Computed values

| compound | symmetry | theory | computed E<sub>g</sub> [eV] |
|---|---|---|---|
| TiPt<sub>3</sub> | No. 194 | DFT (r2SCAN) | 0.0 |
| Si<sub>5</sub>O(AsO<sub>4</sub>)<sub>6</sub> | No. 148 | DD-r2SCANH with spin-orbit coupling | 8.3 |
| Sc<sub>2</sub>O<sub>2</sub>IBr | No. 12 | HSE06+D3 | 3.8 |
| LiTlP<sub>2</sub>S<sub>6</sub> | No. 149 | hybrid DFT (HSE06) | 1.4 |
| PtPbBi | No. 198 | r2SCAN+rVV10 | 0.0 |
| BaPd(BO<sub>3</sub>)<sub>2</sub> | No. 148 | hybrid DFT (HSE06) | 3.4 |
| Ba<sub>2</sub>CuO<sub>2</sub>Cl | No. 166 | hybrid DFT (HSE06) | 3.9 |
| SrAl<sub>2</sub>Se<sub>4</sub> | No. 66 | DD-RSH-CAM with spin-orbit coupling | 4.7 |
| PbCuI<sub>3</sub> | No. 160 | hybrid DFT (HSE06) | 2.1 |
| ZnPoO<sub>3</sub> | No. 161 | hybrid DFT (HSE06) | 4.3 |
| Na<sub>2</sub>HfBr<sub>6</sub> | No. 148 | hybrid DFT (HSE06) | 4.4 |
| pyrochlore Cd<sub>2</sub>Sb<sub>2</sub>O<sub>7</sub> | - | DFT (r2SCAN) | 1.3 |